Simulation summary

Crystal & Space group & Theory & Remark & Result \\
\hline
Ni$_2$AuCd & P4/mmm, No. 123 & OFR2 & - & theoretical band gap 0.00 eV \\
Co$_2$CrTe$_4$ & P-42m, No. 111 & vdW-DF-cx & not the ground state; doubtful: it includes the strain energy of another functional's geometry & formation energy 0.07 eV/atom \\